FePt3 [I4/mmm] was studied in mBEEF, where its net spin moment equals 1.02 μ_B/atom. Experimentally, FePt3 (disordered, Fm-3m) has a saturation moment per atom of 1 μB (disordered by plastic deformation, 24.9 at.% Fe).

Within PBEsol+D3(BJ), AgC4As3 [Ima2] is found to have a DOS near EF (about ±0.4 eV) of 0.260 states/eV per atom.